DFT results

r²SCAN gives the SrPt3Cu2(21-31) surface (space group P6/mmm) a work function of 4.24 eV.